{"formula": "non-crystalline In–Ga–Zn oxide with [In]:[Ga]:[Zn] = 1:3:2", "case": "In atom (neighbours O at 2.05, 2.19, 2.20, 2.20, 2.29 and 2.31 Å; nearest metal Zn at 2.96 Å; 3.79 Å from the defect) at an O vacancy (charge +1; the missing O was bonded to 2 Ga and 2 Zn; nearest metals Zn at 1.6 Å, Ga at 1.8 Å, Ga at 2.3 Å, Zn at 2.4 Å and Ga at 3.4 Å)", "xc": "LAK on r2SCAN geometries", "remark": "a learned potential made the glass; this form is never the stable one in HSE06", "spin-up minus spin-down s-electron count in the atomic PAW sphere [electrons]": 0.001, "atomic p spin population (PAW sphere) [electrons]": 0.000, "local d spin magnetization in the PAW sphere [electrons]": 0.001}
{"formula": "amorphous Ga-Zn oxide (Ga:Zn = 1:1)", "case": "Zn atom (neighbours O at 1.92, 1.98, 1.99 and 2.05 Å; H at 1.79 Å; nearest metal Ga at 2.96 Å; 1.79 Å from the defect) at interstitial H (charge 0; as H on metal; nearest metals Zn at 1.8 Å, Zn at 1.9 Å, Zn at 2.2 Å, Zn at 2.6 Å and Zn at 2.8 Å)", "xc": "HSE06 on r2SCAN geometries", "remark": "a learned potential made the glass; the structure isn't a minimum in HSE06; this form is never the stable one in HSE06", "spin-up minus spin-down s-electron count in the atomic PAW sphere [electrons]": -0.009, "atomic p spin population (PAW sphere) [electrons]": 0.001, "local d spin magnetization in the PAW sphere [electrons]": 0.072}
{"formula": "InGaZnO4 (amorphous, low density, 5.24 g/cm³)", "case": "O atom (neighbours Ga at 1.84 Å (which has 3 O), Zn at 1.99 Å (4 O), In at 2.06 Å (6 O); 3.07 Å from the defect) at an O vacancy holding one H (charge 0; as H on metal; the missing O was bonded to 1 Ga and 2 Zn; nearest metals Ga at 1.8 Å, Zn at 1.9 Å, Zn at 2.1 Å, Zn at 2.8 Å and Zn at 3.8 Å)", "xc": "LAK on r2SCAN geometries", "remark": "a learned potential made the glass; it may ionize in a larger cell; this form is never the stable one in HSE06", "spin-up minus spin-down s-electron count in the atomic PAW sphere [electrons]": 0.007, "atomic p spin population (PAW sphere) [electrons]": 0.098}
{"formula": "non-crystalline In–Ga–Zn oxide with [In]:[Ga]:[Zn] = 1:4:1", "case": "In atom (neighbours O at 2.06, 2.07, 2.13, 2.18 and 2.21 Å; nearest metal Ga at 3.08 Å; 4.65 Å from the defect) at an O vacancy (charge +1; the missing O was bonded to 1 In and 3 Ga; nearest metals Ga at 1.8 Å, Ga at 2.1 Å, Ga at 2.5 Å, In at 2.5 Å and Ga at 3.2 Å)", "xc": "HSE06 on r2SCAN geometries", "remark": "a learned potential made the glass; this form is never the stable one in HSE06", "spin-up minus spin-down s-electron count in the atomic PAW sphere [electrons]": 0.003, "atomic p spin population (PAW sphere) [electrons]": 0.000, "local d spin magnetization in the PAW sphere [electrons]": 0.001}
{"formula": "amorphous oxide of In and Zn in the atomic ratio 1:1", "case": "O atom (neighbours Zn at 1.92 Å (which has 4 O), In at 2.20 Å (6 O), In at 2.24 Å (6 O), In at 2.24 Å (6 O); 2.43 Å from the defect) at interstitial H (charge 0; as H on metal; nearest metals Zn at 1.8 Å, Zn at 1.8 Å, In at 3.6 Å, In at 3.6 Å and Zn at 3.6 Å)", "xc": "HSE06 on r2SCAN geometries", "remark": "a learned potential made the glass; this form is never the stable one in HSE06", "spin-up minus spin-down s-electron count in the atomic PAW sphere [electrons]": 0.005, "atomic p spin population (PAW sphere) [electrons]": 0.092}
{"formula": "amorphous-phase Ga2O3", "case": "Ga atom (neighbours O at 1.83, 1.88, 1.91, 1.92 and 2.09 Å; nearest metal Ga at 2.80 Å; 4.61 Å from the defect) at an O vacancy (charge +1; the missing O was bonded to 3 Ga; nearest metals Ga at 1.9 Å, Ga at 2.3 Å, Ga at 2.5 Å, Ga at 2.7 Å and Ga at 2.9 Å)", "xc": "LAK on r2SCAN geometries", "remark": "a learned potential made the glass; the structure isn't a minimum in HSE06; this form is never the stable one in HSE06", "spin-up minus spin-down s-electron count in the atomic PAW sphere [electrons]": 0.006, "atomic p spin population (PAW sphere) [electrons]": 0.006, "local d spin magnetization in the PAW sphere [electrons]": 0.001}
{"formula": "amorphous In-Ga-Zn oxide (In:Ga:Zn = 3:1:2)", "case": "O atom (neighbours Zn at 1.99 Å (which has 4 O), In at 2.12 Å (4 O), In at 2.13 Å (6 O), In at 2.45 Å (6 O); 3.62 Å from the defect) at an O vacancy holding one H (charge 0; as H on metal; the missing O was bonded to 3 In and 1 Ga; nearest metals In at 2.0 Å, Ga at 2.1 Å, In at 2.2 Å, In at 2.3 Å and Zn at 3.2 Å)", "xc": "HSE06 on r2SCAN geometries", "remark": "a learned potential made the glass; it may ionize in a larger cell; this form is never the stable one in HSE06", "spin-up minus spin-down s-electron count in the atomic PAW sphere [electrons]": 0.008, "atomic p spin population (PAW sphere) [electrons]": 0.084}
{"formula": "non-crystalline In–Ga–Zn oxide with [In]:[Ga]:[Zn] = 2:1:1", "case": "Ga atom (neighbours O at 1.84, 1.86 and 1.95 Å; nearest metal Zn at 2.83 Å; 1.81 Å from the defect) with the most spin in its sphere at an O vacancy (charge +1; the missing O was bonded to 1 Ga and 2 Zn; nearest metals Ga at 1.8 Å, Zn at 2.0 Å, Zn at 2.8 Å, Zn at 3.0 Å and Zn at 3.3 Å)", "xc": "HSE06 on r2SCAN geometries", "remark": "a learned potential made the glass; this form is never the stable one in HSE06", "spin-up minus spin-down s-electron count in the atomic PAW sphere [electrons]": 0.121, "atomic p spin population (PAW sphere) [electrons]": 0.125, "local d spin magnetization in the PAW sphere [electrons]": 0.007}
{"formula": "amorphous In-Ga-Zn oxide (In:Ga:Zn = 5:1:3)", "case": "In atom (neighbours O at 2.03, 2.07, 2.17, 2.23 and 2.25 Å; nearest metal In at 3.01 Å; 2.63 Å from the defect) at an O vacancy (charge +1; the missing O was bonded to 4 In; nearest metals In at 2.0 Å, In at 2.4 Å, In at 2.6 Å, In at 2.6 Å and Zn at 3.3 Å)", "xc": "r²SCAN", "remark": "a learned potential made the glass; it may ionize in a larger cell", "spin-up minus spin-down s-electron count in the atomic PAW sphere [electrons]": 0.003, "atomic p spin population (PAW sphere) [electrons]": 0.004, "local d spin magnetization in the PAW sphere [electrons]": 0.005}
{"formula": "non-crystalline In–Ga–Zn oxide with [In]:[Ga]:[Zn] = 5:1:6", "case": "In atom (neighbours O at 2.05, 2.07 and 2.12 Å; nearest metal Zn at 2.73 Å; 1.63 Å from the defect) with the most spin in its sphere at an O vacancy (charge +1; the missing O was bonded to 1 In and 3 Zn; nearest metals In at 1.6 Å, Zn at 2.0 Å, Zn at 2.2 Å, Zn at 2.6 Å and Zn at 3.0 Å)", "xc": "r²SCAN", "remark": "a learned potential made the glass; this form is never the stable one in HSE06", "spin-up minus spin-down s-electron count in the atomic PAW sphere [electrons]": 0.083, "atomic p spin population (PAW sphere) [electrons]": 0.081, "local d spin magnetization in the PAW sphere [electrons]": 0.008}
{"formula": "amorphous oxide of Ga and Zn in the atomic ratio 5:1", "case": "O atom (neighbours Ga at 1.86 Å (which has 5 O), Ga at 1.89 Å (3 O), Zn at 1.90 Å (4 O); 3.34 Å from the defect) at an O vacancy holding one H (charge 0; as H on metal; the missing O was bonded to 3 Ga; nearest metals Ga at 1.7 Å, Ga at 2.2 Å, Ga at 2.4 Å, Ga at 3.1 Å and Zn at 3.5 Å)", "xc": "r²SCAN", "remark": "a learned potential made the glass; this form is never the stable one in HSE06", "spin-up minus spin-down s-electron count in the atomic PAW sphere [electrons]": 0.008, "atomic p spin population (PAW sphere) [electrons]": 0.073}
{"formula": "amorphous In-Ga-Zn oxide (In:Ga:Zn = 1:1:4)", "case": "O atom (neighbours Zn at 1.96 Å (which has 4 O), Zn at 2.01 Å (4 O), In at 2.10 Å (5 O), In at 2.23 Å (5 O); 2.5 Å from the defect) at interstitial H (charge 0; as H on metal; nearest metals Zn at 1.8 Å, Zn at 2.0 Å, In at 2.4 Å, Zn at 2.6 Å and In at 3.0 Å)", "xc": "LAK on r2SCAN geometries", "remark": "a learned potential made the glass; the structure isn't a minimum in HSE06; this form is never the stable one in HSE06", "spin-up minus spin-down s-electron count in the atomic PAW sphere [electrons]": 0.003, "atomic p spin population (PAW sphere) [electrons]": 0.057}
{"formula": "amorphous In-Ga-Zn oxide (In:Ga:Zn = 1:1:2)", "case": "Zn atom (neighbours O at 1.90, 1.98, 1.98 and 2.05 Å; nearest metal Zn at 2.93 Å; 2.38 Å from the defect) at interstitial H (charge 0; as H on metal; nearest metals Zn at 1.8 Å, Zn at 2.4 Å, Zn at 2.4 Å, Zn at 2.7 Å and Zn at 3.1 Å)", "xc": "LAK on r2SCAN geometries", "remark": "a learned potential made the glass; this form is never the stable one in HSE06", "spin-up minus spin-down s-electron count in the atomic PAW sphere [electrons]": -0.003, "atomic p spin population (PAW sphere) [electrons]": -0.003, "local d spin magnetization in the PAW sphere [electrons]": 0.013}
{"formula": "amorphous In-Ga oxide (In:Ga = 1:1)", "case": "O atom (neighbours Ga at 1.86 Å (which has 4 O), In at 2.15 Å (5 O), In at 2.18 Å (4 O); 3.04 Å from the defect) at an O vacancy (charge +1; the missing O was bonded to 2 In and 1 Ga; nearest metals Ga at 1.7 Å, In at 1.9 Å, In at 2.7 Å, Ga at 3.1 Å and Ga at 3.2 Å)", "xc": "HSE06 on r2SCAN geometries", "remark": "a learned potential made the glass; this form is never the stable one in HSE06", "spin-up minus spin-down s-electron count in the atomic PAW sphere [electrons]": 0.008, "atomic p spin population (PAW sphere) [electrons]": 0.087}
{"formula": "non-crystalline In–Ga–Zn oxide with [In]:[Ga]:[Zn] = 3:1:1", "case": "O atom (neighbours Ga at 1.85 Å (which has 3 O), Ga at 1.89 Å (4 O), In at 2.24 Å (4 O); 2.6 Å from the defect) at an O vacancy holding one H (charge 0; as H on metal; the missing O was bonded to 2 In, 1 Ga and 1 Zn; nearest metals In at 2.0 Å, In at 2.1 Å, In at 2.5 Å, Zn at 2.6 Å and Ga at 3.2 Å)", "xc": "LAK on r2SCAN geometries", "remark": "a learned potential made the glass; this form is never the stable one in HSE06", "spin-up minus spin-down s-electron count in the atomic PAW sphere [electrons]": 0.006, "atomic p spin population (PAW sphere) [electrons]": 0.047}
{"formula": "amorphous In-Ga-Zn oxide (In:Ga:Zn = 1:2:1)", "case": "O atom (neighbours Ga at 1.92 Å (which has 4 O), In at 2.23 Å (4 O), In at 2.23 Å (6 O); 3.18 Å from the defect) at an O vacancy holding one H (charge 0; as H on metal; the missing O was bonded to 1 In and 2 Ga; nearest metals In at 1.5 Å, Ga at 1.8 Å, Zn at 2.3 Å, Ga at 2.8 Å and Zn at 3.7 Å)", "xc": "r²SCAN", "remark": "a learned potential made the glass; this form is never the stable one in HSE06", "spin-up minus spin-down s-electron count in the atomic PAW sphere [electrons]": 0.004, "atomic p spin population (PAW sphere) [electrons]": 0.086}
{"formula": "amorphous oxide of In and Ga in the atomic ratio 1:5", "case": "Ga atom (neighbours O at 1.86, 1.89 and 1.89 Å; nearest metal Ga at 2.86 Å; 1.94 Å from the defect) with the most spin in its sphere at an O vacancy holding one H (charge 0; as H on metal; the missing O was bonded to 3 Ga; nearest metals Ga at 1.9 Å, Ga at 1.9 Å, Ga at 2.0 Å, Ga at 3.1 Å and Ga at 3.6 Å)", "xc": "HSE06 on r2SCAN geometries", "remark": "a learned potential made the glass; this form is never the stable one in HSE06", "spin-up minus spin-down s-electron count in the atomic PAW sphere [electrons]": 0.202, "atomic p spin population (PAW sphere) [electrons]": 0.151, "local d spin magnetization in the PAW sphere [electrons]": 0.000}
{"formula": "amorphous oxide of Ga and Zn in the atomic ratio 2:1", "case": "Ga atom (neighbours O at 1.86, 1.87, 1.87 and 1.89 Å; H at 1.95 Å; nearest metal Ga at 2.72 Å; 1.95 Å from the defect) at an O vacancy holding two H (charge +1; as two H on metals; the missing O was bonded to 2 Ga and 2 Zn; nearest metals Ga at 2.2 Å, Zn at 2.4 Å, Ga at 2.4 Å, Zn at 2.6 Å and Ga at 3.6 Å)", "xc": "HSE06 on r2SCAN geometries", "remark": "a learned potential made the glass; this form is never the stable one in HSE06", "spin-up minus spin-down s-electron count in the atomic PAW sphere [electrons]": -0.010, "atomic p spin population (PAW sphere) [electrons]": -0.006, "local d spin magnetization in the PAW sphere [electrons]": 0.015}
{"formula": "amorphous oxide of In and Ga in the atomic ratio 1:2", "case": "In atom (neighbours O at 2.11, 2.15, 2.15 and 2.24 Å; nearest metal Ga at 3.08 Å; 2.11 Å from the defect) with the most spin in its sphere at an O vacancy (charge +1; the missing O was bonded to 1 In and 3 Ga; nearest metals Ga at 2.1 Å, In at 2.1 Å, Ga at 2.2 Å, Ga at 2.4 Å and Ga at 3.2 Å)", "xc": "LAK on r2SCAN geometries", "remark": "a learned potential made the glass; it may ionize in a larger cell; this form is never the stable one in HSE06", "spin-up minus spin-down s-electron count in the atomic PAW sphere [electrons]": 0.143, "atomic p spin population (PAW sphere) [electrons]": 0.073, "local d spin magnetization in the PAW sphere [electrons]": 0.005}
{"formula": "amorphous In-Ga-Zn oxide (In:Ga:Zn = 4:1:1)", "case": "In atom (neighbours O at 2.11, 2.12, 2.14, 2.19, 2.24 and 2.38 Å; nearest metal In at 3.13 Å; 4.39 Å from the defect) at an O vacancy holding one H (charge 0; as H on metal; the missing O was bonded to 3 In and 1 Zn; nearest metals In at 1.9 Å, Ga at 1.9 Å, In at 2.5 Å, In at 3.0 Å and Zn at 3.0 Å)", "xc": "HSE06 on r2SCAN geometries", "remark": "a learned potential made the glass; the structure isn't a minimum in HSE06; it may ionize in a larger cell; this form is never the stable one in HSE06", "spin-up minus spin-down s-electron count in the atomic PAW sphere [electrons]": 0.001, "atomic p spin population (PAW sphere) [electrons]": 0.000, "local d spin magnetization in the PAW sphere [electrons]": 0.000}